Computed values

1. orthorhombic As1 B7 N3 P3 in Imm2, orthorhombic, +2.4% uniaxial deformation along [001]: HSE06 calculated min. direct gap 1.246 eV
2. monoclinic C26H10F4S4 in P2_1/c, monoclinic, pressurized to 1.5 GPa: r²SCAN+rVV10 (remark: doubtful: the k-points may have missed a band edge, or a crossing of bands) harmonic mean of the directional hole effective masses 4.183 m₀
3. tetragonal Cu4 Mo1 Pt5 in P4/mmm, tetragonal: EAM (force field) G_Hill 49.55 GPa, Hill-averaged Young's modulus 137.0 GPa, C11 293.1 GPa, C12 126.8 GPa, C13 176.9 GPa, C33 210.7 GPa
4. hexagonal As2 Cr1 Zr6 in P-62m, hexagonal, pressurized to 10 GPa: MS2 electronic DOS in a window of about ±0.2 eV centered on the Fermi energy 0.752 states/eV per atom
5. tetragonal Nb5 Sn2 V1 in P-4m2, tetragonal, ε_biax = +0.8% in the (100) plane: PET-OMat-S (machine-learned potential) energy relative to the unstrained structure 1.298 meV per atom, avg. in-plane stress (+ = tension) 1.405 GPa
6. rhombohedral Pb7 S1 Se4 Te2 in R-3m, rhombohedral: r2SCAN heat of formation -0.62 eV/atom
7. monoclinic Ge5 S1 Se4 Sn1 Te1 in Cm, monoclinic: PBEsol heat of formation -0.25 eV/atom
8. triclinic As2 Ba2 Mn1 N1 Ni1 in P1, triclinic, parallel spins: PBEsol net magnetization 0.22 Bohr magnetons per atom
9. monoclinic C5 Fe1 O5 in C2/c, monoclinic, pressurized to 6 GPa: rVV10 electron effective mass 5.28 m₀
10. Ba8Cu3Au3Zn2 in P1: PBEsol cell volume per atom 32.0 Å³/atom
11. tetragonal Al4 Ga1 Rh1 Sc1 in P4/mmm, tetragonal: PBEsol (remark: without LO-TO splitting) top zone-centre optical mode 365 cm⁻¹
12. orthorhombic Hf2 N4 V1 Zr1 in Pmmm, orthorhombic, at the lattice parameters of Hf2ZrTiN4: HSE06 electronic DOS in a window of about ±0.2 eV centered on the Fermi energy 0.189 states/eV per atom, degree of spin polarisation around EF -17.50 %, G_Hill 177.7 GPa, Hill-averaged Young's modulus 438.1 GPa, largest local magnetic moment (spin contribution) 2.080 μ_B, Poisson's ratio (Voigt–Reuss–Hill average) 0.232
13. rhombohedral Cu3 Mo3 Ru2 in R32, rhombohedral: PBEsol compression modulus 232 GPa
14. monoclinic Bi1 Nb2 S6 in C2/m, monoclinic, ε_biax = -1.5% in the (001) plane: r2SCAN electronic DOS in a window of about ±0.2 eV centered on the Fermi energy 0.155 states/eV per atom, energy relative to the unstrained structure 4.704 meV per atom, avg. in-plane stress (+ = tension) -2.110 GPa
15. cubic Cd1 O1 in Fm-3m, cubic, ε_biax = +2% in the (110) plane, all other strains zero: PET-MAD-S 1.6 (machine-learned potential) energy relative to the unstrained structure 10.22 meV per atom, avg. in-plane stress (+ = tension) 6.020 GPa
16. Na2CdBr4 in Cmmm, -2.25% uniaxial strain along [001], other dimensions held: mTASK onset energy of strong light absorption (abs. coeff. 10/μm) 5.949 eV, R(589 nm) 5.557 %, 589 nm refractive index 1.617, extinction coefficient at 589 nm 0.000, 193 nm refractive index 2.024, extinction coefficient at 193 nm 0.299